Task: estimate the r²SCAN result for an O_N center in Ti2CN (R-3m) (14.3% O).
Answer: density of states within about 0.4 eV of the Fermi level 0.323 states/eV per atom